First-principles data

When TlBi3In7SbS18 in No. 6 (pair: In Tl) is calculated with PET-MAD, in a cluster expansion on structures that the potential relaxed and DFT didn't, the chemical ordering energy from a cluster expansion fitted to a machine-learning potential is -3 meV per atom.